DFT results

monoclinic RuPt$_{2}$NiGe$_{4}$ (Pm, No. 6) | PET-OMat-S (machine-learned potential) | bulk modulus B: 145 GPa
cubic Ba$_{2}$TiSnO$_{6}$ (Fm$\bar{3}$m, No. 225) | rigid-ion Morse (force field) | bulk modulus B: 159 GPa
trigonal PbSi$_{5}$C$_{5}$Sn (P3m1, No. 156) | MACE-MPA-0 (machine-learned potential) | bulk modulus B: 92 GPa
monoclinic Pt$_{3}$PdSi$_{4}$ (Pm, No. 6) | PET-OMat-S (machine-learned potential) | bulk modulus B: 167 GPa
hexagonal close-packed Ni | EAM (force field) | bulk modulus B: 157 GPa; vs lab value: Ni (Fm-3m): bulk modulus = 186 GPa (isothermal)
trigonal HfTi$_{2}$N$_{3}$ (P$\bar{3}$m1, No. 164) | SevenNet-l3i5 (machine-learned potential) | bulk modulus B: 267 GPa
RhCo (P3m1) | MACE-MPA-0 (machine-learned potential) | bulk modulus B: 231 GPa
hexagonal MoAl$_{5}$ (P6$_{3}$22, No. 182) | DFT-PBE | bulk modulus B: 120 GPa
LiNO3 (R-3c) | DFT-PBEsol | bulk modulus B: 44 GPa; vs lab value: bulk modulus = 40 GPa
triclinic Ca$_{2}$MgH$_{4}$Sb$_{2}$O$_{10}$ (P$\bar{1}$, No. 2) | MACE-MPA-0 (machine-learned potential) | bulk modulus B: 43 GPa
cubic ThRu$_{2}$ (Fd$\bar{3}$m, No. 227) | DFT-PBEsol | bulk modulus B: 192 GPa
trigonal GaAlAs$_{2}$ (P3m1, No. 156) | revPBE | bulk modulus B: 62 GPa